{"formula": "bare (110) face of tungsten", "case": "reaction [C4H9S]* + AlEt3 → Et* + [C4H9S]AlEt2 (AlEt3 = triethylaluminium) at a full inhibitor layer of butanethiol (bound by BuSH → C4H9S* + ½ H2; 6.1 per nm²), less one molecule per cell,, lateral cell area: 1.48 nm²", "xc": "r²SCAN+rVV10", "remark": "not checked against measurements; from a constrained structure, not a true saddle; the reference layer relaxed to a lower form", "energy of the transition state with respect to the separated reactants [eV]": 0.51, "energy barrier with respect to the adsorbed state [eV]": 1.11}
{"formula": "α-cristobalite SiO2(101) with a surface Si-H density of 4.9 nm⁻²", "case": "reaction Si-H* + HfCp(NMe2)3 → Si-NMe2* + HfH(C5H5)(NMe2)2 (HfCp(NMe2)3 = (cyclopentadienyl)tris(dimethylamido)hafnium), lateral cell area: 1.63 nm²", "xc": "ωB97M-V//r²SCAN+rVV10", "remark": "r2SCAN+rVV10 missed its lab check on barriers", "energy barrier with respect to the adsorbed state [eV]": 0.62, "energy of the transition state with respect to the separated reactants [eV]": -0.13}
{"formula": "bare (111) face of copper", "case": "reaction C4H7O2* + H2O → nPrCOOH + OH* at a full inhibitor layer of butanoic acid (bound by nPrCOOH → C4H7O2* + ½ H2; 6.1 per nm²), 1.48 nm² periodic slab, gas held at 10 Pa", "xc": "transition-state theory on optB88-vdW//r²SCAN+rVV10", "remark": "r2SCAN+rVV10 missed its lab check on layers' densities and losses; a higher saddle may lie on the way; a lower path may exist; includes a rearrangement of the surface; may be too slow, as its settled product isn't used", "Arrhenius activation energy E_a with the adsorbed state as initial state, T = 250 °C [eV]": 1.06, "log10 k_fwd (k_fwd in s⁻¹, adsorbed reactant) at 250 °C": 3.4}
{"formula": "amorphous MoO3 with 4.1 OH per nm² (a model of molybdenum's native oxide), carrying the product of Ru(dmbd)(CO)3 → Ru(dmbd)(CO)2* + CO", "case": "reaction Ru(dmbd)(CO)2* + H2 → RuH(dmbd)(CO)2* + H* (with that H on an atom that held the fragment), lateral cell area: 1.46 nm²", "xc": "HSE06-D3(BJ)//r²SCAN+rVV10", "remark": "not checked against measurements; a structure isn't fully relaxed; from a constrained structure, not a true saddle; its electronic state is in doubt; one patch of a glass that a learned potential made; the precursor's own reaction is doubtful; the reference surface relaxed to a lower form", "energy of the transition state with respect to the separated reactants [eV]": 0.56}
{"formula": "clean (100)-oriented TiN surface", "case": "reaction AlHMe2 → C2H6Al* + H* (by C-H scission, on the surface's metal atoms; AlHMe2 = hydridodimethylaluminium) at a full inhibitor layer of butanethiol (bound by BuSH → C4H9S* + ½ H2; 5.6 per nm²), lateral cell area: 1.78 nm²", "xc": "r²SCAN+rVV10", "remark": "not checked against measurements; an unconfirmed saddle; other bonds change too; the inhibitors move aside, over an unknown barrier; the reference layer relaxed to a lower form", "energy of the transition state with respect to the separated reactants [eV]": 1.67, "transition-state destabilization by the inhibitor (positive if raised), inhibited minus uninhibited surface at their respective best sites [eV]": 2.41}
{"formula": "amorphous HfO2 surface with an OH density of 6.7 nm⁻²", "case": "tris(cyclopentadienyl)lanthanum adsorbed on a full inhibitor layer of (dimethylamino)trimethylsilane (bound by SiMe3(NMe2) + H* → SiC3H9* + C2H7N; 2.5 per nm²), less one molecule per cell,, lateral cell area: 1.19 nm²", "xc": "transition-state theory on HSE06-D3(BJ)//r²SCAN+rVV10", "remark": "not checked against measurements; one patch of a glass that a learned potential made; with estimated vibrations", "Arrhenius E_des for intact molecular desorption at 250 °C [eV]": 1.48, "log10 of the molecular desorption rate constant in s⁻¹ at 150 °C": 1.7, "log10 of the molecular desorption rate constant in s⁻¹ at 250 °C": 5.1, "log10 of the molecular desorption rate constant in s⁻¹ at 350 °C": 7.4}
{"formula": "Cu(100), with half a layer of Cl in fourfold hollows (c(2×2)) versus amorphous SiO2 with 4.1 OH per nm²", "case": "initial uptake of tricarbonyl(trimethylenemethane)ruthenium with no inhibitor, under 10 Pa of precursor", "xc": "transition-state theory on rev-vdW-DF2//r²SCAN+rVV10 (no better than guessing on published processes)", "remark": "this method missed its lab check on sticking probabilities; first steps on ideal surfaces, not a film's selectivity; one patch of a glass that a learned potential made; the reference surface relaxed to a lower form; the slab has a lower form; this approach missed its lab check on selectivity; uptake on Cl-covered Cu may be too high", "log10 rate ratio of uptake, Cl-covered Cu versus SiO2, at 150 °C": -15.5}
{"formula": "clean (100)-oriented TiC surface", "case": "reaction Ru(dmbd)(CO)3 → Ru(dmbd)(CO)2* + CO* (Ru(dmbd)(CO)3 = tricarbonyl(2,3-dimethylbutadiene)ruthenium), lateral cell area: 1.21 nm²", "xc": "r²SCAN+rVV10", "remark": "not checked against measurements", "reaction energy from the separated reactants to the adsorbed products [eV]": -2.20}
{"formula": "bare Ru(0001)", "case": "tetrakis(dimethylamido)hafnium adsorbed on a full inhibitor layer of (diethylamino)trimethylsilane (bound by SiMe3(NEt2) → SiC7H18N* + ½ H2; 1.9 per nm²), less one molecule per cell,, 1.57 nm² cell, gas at 10 Pa", "xc": "transition-state theory on rev-vdW-DF2//r²SCAN+rVV10", "remark": "not checked against measurements; the inhibitors move aside, over an unknown barrier; with estimated vibrations", "log10 θ_eq of the intact molecule at 250 °C, neglecting reactions": 0.0}
{"formula": "amorphous Si3N4 with 4.3 NH2 and 4.3 NH per nm², carrying the product of Ru(PhEt)(Et-chd) → Ru(PhEt)* + Et-chd", "case": "H2 adsorbed, lateral cell area: 1.16 nm²", "xc": "transition-state theory on ωB97M-V//r²SCAN+rVV10", "remark": "not checked against measurements; includes a rearrangement of the surface; one patch of a glass that a learned potential made; the precursor's own reaction is doubtful; the reference surface relaxed to a lower form; the slab has a lower form", "Arrhenius E_des for intact molecular desorption at 250 °C [eV]": 0.12, "log10 of the molecular desorption rate constant in s⁻¹ at 150 °C": 10.9, "log10 of the molecular desorption rate constant in s⁻¹ at 250 °C": 11.2, "log10 of the molecular desorption rate constant in s⁻¹ at 350 °C": 11.4, "log10 of the molecular desorption rate constant in s⁻¹ at 450 °C": 11.5}
{"formula": "amorphous Al2O3 surface with an OH density of 7.2 nm⁻²", "case": "reaction C4H7O2* + H2 → nPrCOOH + H* at a full inhibitor layer of butanoic acid (bound by nPrCOOH + OH* → C4H7O2* + H2O; 4.5 per nm²), 1.11 nm² periodic slab, gas held at 10 Pa", "xc": "transition-state theory on ωB97M-V//r²SCAN+rVV10", "remark": "r2SCAN+rVV10 missed its lab check on layers' densities and losses; a higher saddle may lie on the way; one patch of a glass that a learned potential made; the loss may only thin the layer; the reference surface relaxed to a lower form; the slab has a lower form", "log10 of the net rate per site in s⁻¹ at 150 °C, for this reaction in the absence of competing ones": -21.5, "log10 of the net rate per site in s⁻¹ at 250 °C, for this reaction in the absence of competing ones": -16.8, "log10 of the net rate per site in s⁻¹ at 350 °C, for this reaction in the absence of competing ones": -13.7, "log10 of the net rate per site in s⁻¹ at 450 °C, for this reaction in the absence of competing ones": -11.4}
{"formula": "(3 OH + 1 H2O) per 4 top Ga atoms on GaN(0001)", "case": "reaction O-H* + MoCl5 → O-MoCl4* + HCl, lateral cell area: 1.05 nm²", "xc": "r²SCAN+rVV10", "remark": "this method missed its lab check on barriers; a higher saddle may lie on the way; a lower, reacted state exists; includes a surface proton's move; other bonds change too; the polar slab has an unscreened field; the slab has a lower form", "energy barrier with respect to the adsorbed state [eV]": 1.18}